ordered BaZnSi₀.₅Sn₀.₅ (space group P6̄m2) by GGA-PBEsol => lowest optical-branch frequency at the BZ center (negative for an imaginary mode) 61.67 1/cm
YFeCrSi₂ (space group I4̄m2) by PET-OMat-S (machine-learned potential) => lowest optical-branch frequency at the BZ center (negative for an imaginary mode) 165.8 1/cm